Computed values

Compound & System & Method & Shortest nonbonded distance from adsorbate F to surface Ti [Å] & Largest change in Xe-F bond length on adsorption [Å] \\
\hline
XeF$_2$ on fluorinated anatase TiO$_2$(101) (5.2 terminal and 5.2 bridging F per nm²) & intact molecule, surface coverage 0.86 nm^-2 & r²SCAN+rVV10 & 3.31 & 0.022 \\